Computed values

(001) face of bare monoclinic ZrO2, ordered monolayer of the sulfonic acid C6H6O3S (R-SO3H → RSO3* + H*, R = phenyl, H* on a surface anion) by BEEF-vdW on rev-vdW-DF2 geometries (remark: this kind of calculation missed its lab check; at one density or more, includes a rearrangement of the surface) -> grafting density that minimizes the energy per molecule (candidates 2.48 and 3.73) 2.48 molecules/nm²
gaseous ZnH(OSiMe3), name: hydrido(trimethylsiloxo)zinc by binary-encounter-Bethe (BEB) theory on Hartree-Fock orbitals with an ωB97M-V threshold (remark: this method missed its lab check) -> peak electron-impact total ionization cross section (TICS) 16.5 Å²
germanium (100)-(2×1) surface, dimer dangling bonds each saturated by one H, reaction Ge-H* + InMe3 → Ge-Me* + InHMe2 (ligand's swap with surface hydrogen), 1.28 nm² supercell by transition-state theory on ωB97M-V//r2SCAN+rVV10 (remark: not checked against measurements) -> log10(rate/s⁻¹) per free site from the gas at 1 Torr, 100 °C -13.0, log10(rate/s⁻¹) per free site from the gas at 1 Torr, 200 °C -10.3, log10(rate/s⁻¹) per free site from the gas at 1 Torr, 300 °C -8.5, log10(rate/s⁻¹) per free site from the gas at 1 Torr, 400 °C -7.2, log10 k_ads→TS (k in s⁻¹) at 100 °C -7.6, log10 k_ads→TS (k in s⁻¹) at 200 °C -3.4
zinc-blende GaAs, Cr_{i} migration, path: the lowest for long-range travel, charge +1 by HSE (remark: the same calculation in r2SCAN missed its lab check) -> lowest eigenvalue of the saddle-point elastic dipole tensor relative to the orientation-averaged ground state (positive for lattice expansion) -0.1 eV, second-largest eigenvalue of the migration dipole tensor P_sad − ⟨P_gs⟩, ground state averaged over its orientations, positive sign for dilation 3.5 eV, maximum eigenvalue of the elastic dipole difference P_saddle − ⟨P_gs⟩, with ⟨ ⟩ the average over orientations (positive = expansive) 3.5 eV
NiAl (space group No. 221), Be diffusing by the vacancy mechanism, substitutional on the Al site, paired with V_Al by r²SCAN (remark: this method missed its lab check; an upper bound) -> diffusion activation energy at constant vacancy concentration 2.11 eV
amorphous InGaZnO4, O atom (neighbours Ga at 1.85 Å (which has 3 O), Zn at 1.87 Å (4 O), In at 2.05 Å (5 O); 3.52 Å from the defect) at an O vacancy holding one H (charge -1; as H on metal; the missing O was bonded to 1 In, 2 Ga and 1 Zn; nearest metals Zn at 1.9 Å, Ga at 1.9 Å, In at 2.5 Å, Ga at 2.9 Å and Ga at 3.1 Å) by r2SCAN ΔSCF (remark: not checked against measurements; a learned potential made the glass; it may ionize in a larger cell; metals trap two of the electrons, and in HSE06 such forms are almost never as stable as charge +1; includes a lasting rearrangement of the glass; without the cell's charged background, about 0.2 eV higher per unit of positive charge) -> XPS chemical shift ΔE_b of the O 1s level relative to its mean in the defect-free film -0.52 eV
V2AlC (space group No. 194), Ag diffusing by the vacancy mechanism, substitutional on the Al site, paired with V_Al by PBEsol on r2SCAN geometries (remark: the same calculation in r2SCAN missed its lab check) -> diffusion activation energy at constant vacancy concentration 0.84 eV
hydroxylated rutile SnO2(110) at terminal and bridging OH coverages of 4.7 and 4.7 per nm², reaction O-H* + TiCl4 → O-TiCl3* + HCl (first ligand exchange), 1.29 nm² supercell by r2SCAN+rVV10 (remark: sensitive to the slab's thickness) -> length of the newly formed Ti-O bond in the product 1.73 angstrom
the gas-phase dissociative ionization e⁻ + Si(NMe2)2(OMe) → Si(NMe2)(OMe)⁺ + NMe2 + 2 e⁻ by CCSD(T)//ωB97X-D3(BJ) (remark: not checked against measurements) -> minimum energy thermochemically required for the reaction at 0 K 9.97 eV
gaseous MnEt(CO)4, name: tetracarbonyl(ethyl)manganese by ωB97M-V without VV10//ωB97X-D3(BJ) -> μ 2.32 D
the reaction Ni(tmeda)Cl2(g) + 1/5 (CH3)3CNH2(g) → Ni(s) + 4/5 tmeda(g) + 7/10 C2H4(g) + 3/5 HCN(g) + 2 HCl(g), tmeda: tetramethylethylenediamine by RPBE//rev-vdW-DF2 (remark: this method missed its lab check, putting depositions too far uphill) -> ΔE_rxn (electronic) 1.84 eV, ΔG_rxn (200 °C, each gas at 1 bar) -0.80 eV, ΔG_rxn (300 °C, each gas at 1 bar) -1.26 eV, ΔG_rxn (400 °C, each gas at 1 bar) -1.73 eV
germanium substituting for zinc near the interface of amorphous HfO2 on amorphous InGaZn4O7, at a depth of 1.7 Å in amorphous InGaZn4O7 from interface 1 by HSE (remark: one site in one model; shallow levels aren't counted) -> equilibrium charge state over the entire bandgap of amorphous InGaZn4O7 2 e
metal-ferroelectric-metal stack of (111)-oriented Pca2_1 ZrO2 and Pd(111) electrodes at zero bias, N = 6 cation planes, face-centred cubic Pd strained to the film, sharp interfaces, monodomain, P measured from the cubic fluorite phase, planes counted along P by r2SCAN+rVV10 (remark: not checked against measurements) -> average Bader charge of the cations in cation plane 1 2.62 e, average Bader charge of the cations in cation plane 2 2.68 e, average Bader charge of the cations in cation plane 3 2.68 e, average Bader charge of the cations in cation plane 4 2.68 e, average Bader charge of the cations in cation plane 5 2.68 e, average Bader charge of the cations in cation plane 6 2.57 e
bare (0001)-oriented cobalt surface, N atom (bonded to 3 C; one of 2 alike) of intact adsorbed 1,3-dimethylimidazol-2-ylidene, at a coverage of 1.19/nm² by r2SCAN on r2SCAN+rVV10 geometries (remark: the hole is probably overscreened in this small cell) -> q_Bader(N) with the core hole (hole charge included) -1.22 e, number of electrons gained by the adsorbate on core-hole formation from Bader analysis, which overestimates the charge transfer 0.70
α-cristobalite SiO2(101) with a single-silanol density of 4.9 nm⁻², band of the O-H stretch of weakly hydrogen-bonded OH bonded to Si (3 modes per cell) at the reacting site before the step La-O-H* + HfCl4 → La-O-HfCl3* + HCl (earlier: LaCp3 binds at O-H and loses Cp as CpH, then H2O replaces the grafted group's Cp with OH, releasing CpH (twice)), 1.6 nm² surface cell by GGA-PBEsol (remark: not checked against measurements; other bonds also changed, which the equation doesn't show) -> infrared intensity per cell for polarization perpendicular to the surface 21 km/mol
amorphous oxide with a metal composition of In:Ga:Zn = 3:2:1, O atom (bonded to 3 In; 3.74 Å from the defect) at interstitial H (charge +1; as a hydroxyl; nearest metals Zn at 2.3 Å, Ga at 2.4 Å, In at 2.6 Å, Ga at 3.0 Å and In at 3.0 Å) by HSE06 on r2SCAN geometries (remark: such values missed their lab check; a learned potential made the glass) -> NQCC C_Q for ¹⁷O 6.23 MHz
vacuum-separated ZrO2 (001) slab containing 6 cation layers and constructed from the monoclinic structure (space group P21/c), bare 2×1 supercell of 54 Å² with 2 Dy substituting for Zr and 1 O vacancy, dopants in cation layer 2 from the surface by LDA on r2SCAN+rVV10 geometries (remark: not checked against measurements; includes a lasting rearrangement of the host) -> ΔE_sol per Dy, C-type Dy2O3 → m-ZrO2 -0.107 eV per Dy, change in vacuum-level offset upon doping (face nearer the dopants minus far face) -0.50 eV
otherwise H-covered Si(110), band of the symmetric Ge-H stretch of GeH3 bonded to Si (mixed with the symmetric Ge-H stretch of GeH3 bonded to Ge; one mode per cell) at the reacting site after the step Ge2H6(g) → GeH3* + GeH3* (at two bonded surface atoms (bare Si and bare Ge)), 1.3 nm² cell by GGA-PBEsol (remark: the product may have lower forms) -> harmonic vibrational frequency 2047 cm-1
α-Al2O3 (space group No. 167), Ge-for-Al substitution neighboring a Si-for-Al substitution, charge -1, spin 1/2, about C3 symmetry, nucleus: Al with 6 O at 1.81 to 1.99 Å, 4.09 Å from the atom with the most spin, mean of 3 alike by DD-PBE0 on HSE06 geometries (remark: this charge is never the stable one) -> ²⁷Al C_Q -4.81 MHz, Voronoi spin population of the atom 0.001 electrons
Si2CN4 (space group Aea2), Ir on Si's site, with chemical potentials relative to the elements of 0 eV for Ir and -2.98 eV for Si by r2SCAN with HSE06 band edges (remark: the host itself is unstable; the chemical potentials are unsure; not checked against measurements) -> formation energy at the VBM for charge state +2 2.68 eV, formation energy at the VBM for charge state +1 2.88 eV, formation energy at the VBM for charge state 0 4.42 eV, formation energy at the VBM for charge state -1 7.16 eV, formation energy at the VBM for charge state -2 11.34 eV, midgap formation energy 4.27 eV
the reaction PH2* → PH* + H* on Pt(111) by r2SCAN+rVV10//rev-vdW-DF2 (remark: the same calculation in rev-vdW-DF2 missed its lab check) -> activation energy from the adsorbed reactant 0.14 eV
amorphous In-Zn oxide (In:Zn = 1:3), O atom (bonded to 2 In and 2 Zn at 1.96 to 2.28 Å), defect-free, quenched sample 7 by HSE06 on r2SCAN geometries (remark: such values missed their lab check; a learned potential made the glass) -> NQCC C_Q for ¹⁷O 3.03 MHz
rutile GeO2, Mn-for-Ge substitution, charge -1, spin 2, about D2h symmetry, nucleus: Mn with 6 O at 1.92 to 2.04 Å, part of the defect and with the most spin by HSE (remark: not checked against measurements) -> ⁵⁵Mn quadrupole coupling constant C_Q -83.4 MHz, quadrupole asymmetry parameter 0.48
EtOH adsorbed on AlN(10-10), with one NH2 on each top Al and one H on each top N, coverage 1.08 per nm², intact by r2SCAN+rVV10 -> shortest donor-H-to-acceptor distance in O-H···N hydrogen bonds from the adsorbate 1.70 angstrom, largest O-H bond length change, adsorbed minus free molecule 0.051 angstrom